Calculated properties

orthorhombic MoP2 [Cmc21, No. 36], face: (0 1 0)
functional: DFT-r2SCAN
area fraction of {010} facets in the Wulff shape: 23 %